MoAl [Fd-3m, #227] by LDA (remark: doubtful) -> mean Fermi velocity 4.477 10⁵ m/s
Mn₂FeAs [F-43m, #216], (110) facet, 4.0 Å film by LDA -> computed band gap 0.00 eV
CoNi₃ [P-6m2, #187], (11-20) facet, 6.1 Å film by PBEsol -> computed band gap 0.00 eV
Ba₂CuSi₂O₇ [P-42₁m, #113], substitutional Bi on the Si site, 1 in 8 by PBEsol+DMFT -> largest lasting moment of a d shell in the paramagnet 0.969 μB, largest instantaneous moment of a d shell 0.990 μB
L12 FePd₃, (311) facet, 5.8 Å film by r2SCAN (remark: doubtful) -> spin polarisation near the Fermi level -45.28 %
Hf₃RuPd₂ [P4/mmm, #123], (110) facet, 9.0 Å film by PET-OMat-S (machine-learned potential) -> surface energy 1.45 J/m²
Sr₂SnSb₂ [Cmc2₁, #36] by PET-OMat-S (machine-learned potential) -> volume 35.5 Å³ per atom
SrSbO2Cl [Cmcm], neutral Sb-on-Sr antisite, 30-atom cell by DD-r²SCANH -> computed gap between filled and empty levels 2.401 eV, net spin moment of the cell 1 μB, largest spin moment on one atom 0.499 μB